Measurements on SnO (P4/nmm) find an ionisation energy of 4.65 eV (film, p-type, measured in air, photoelectron spectroscopy in air). With DFT (LDA), we obtain for a freestanding sheet of α-SnO (4-layer stack) an IP of 4.3 eV. Calculations on the (100) face of orthorhombic Al3Ga2P3As2 (space group Imm2, No. 44) (7.9-Å-thick slab) with DFT (LDA) yield an IP of 5.5 eV. With DFT (PBEsol), we obtain for the (010) face of orthorhombic GaIn2P2As (space group Imm2, No. 44) (18.4-Å-thick slab) an IP of 5.0 eV. Calculations on the (100) face of tetragonal ZrO2 (3.6-Å-thick slab) with HSE06@PBE yield an IP of 7.3 eV. Calculations on the (11-20) face of trigonal ZnMgO2 (space group P3m1, No. 156) (4.9-Å-thick slab) with revPBE yield an IP of 5.6 eV. With HSE03, we obtain for the (10-10) face of rhombohedral LiAgCl2 (space group R-3m, No. 166) (5.4-Å-thick slab) an IP of 6.8 eV. Calculations on a (110) surface slab of NaKH2 (approx. thickness: 10 Å, orientation: {100} (parent cubic basis), substitution: Rb for outermost K) with LAK yield an IP of 3.4 eV. With DFT (PBE), we obtain for a freestanding sheet of orthorhombic Ge2PBr (space group Pmn21, No. 31) (2-layer stack) an IP of 5.5 eV. With HSE06@PBE, we obtain for the (001) surface of YNbO4 (space group P2/c) (10.6 Å film) an IP of 8.4 eV. Calculations on the (100) surface of AlVO4 (space group I-4m2) (5.5 Å film) with PBEsol+U yield an IP of 7.4 eV. Calculations on the (11-20) surface of Ga3SbAs2 (space group P3m1) (8.4 Å film) with HSEsol yield an IP of 5.2 eV. With optB86b-vdW, we obtain for a freestanding sheet of rhombohedral WSTe (space group R3m, No. 160) (2-layer stack) (remark: doubtful) an IP of 5.9 eV. With DFT (LDA), we obtain for the (11-20) face of trigonal Ga3P2As (space group P3m1, No. 156) (3.9-Å-thick slab) an IP of 5.6 eV. Calculations on a sheet of 3R-MoSe2 (space group R3m) (3 layers) with DFT (r2SCAN) (remark: doubtful) yield an IP of 5.2 eV. Calculations on a (110) film of ZnS (about 10 Å thick) with SCAN yield an IP of 6.3 eV. With DFT (PBEsol), we obtain for the (11-20) face of trigonal InAlYN3 (space group P3m1, No. 156) (8.1-Å-thick slab) an IP of 4.0 eV. Calculations on the (010) face of monoclinic GaIn2YN4 (space group Cm, No. 8) (3.6-Å-thick slab) with r²SCAN+D3(BJ) yield an IP of 4.3 eV. With HSEsol, we obtain for the (010) face of orthorhombic TiHfO4 (space group P21212, No. 18) (10.2-Å-thick slab) an IP of 7.9 eV. With r²SCAN+D3(BJ), we obtain for the (010) surface of La3LuO6 (space group Cm) (3.8 Å film) an IP of 4.3 eV. With revPBE+D3(BJ), we obtain for the (001) face of diamond-cubic Ge (H-terminated 5.7 Å slab) an IP of 5.0 eV. With DFT (PBEsol), we obtain for the (11-20) face of rhombohedral AlCuTe2 (space group R-3m, No. 166) (4.0-Å-thick slab) an IP of 5.2 eV. With optB86b-vdW, we obtain for the (110) face of monoclinic In2Ge2O7 (16.0-Å-thick slab) an IP of 7.5 eV. With PBE+D3(BJ), we obtain for a sheet of InSbTe3 (space group R3m) (1 layer) (remark: doubtful) an IP of 4.8 eV. With HSE06@PBE, we obtain for the (11-20) face of trigonal ZnCdSe2 (space group P3m1, No. 156) (8.3-Å-thick slab) an IP of 6.4 eV.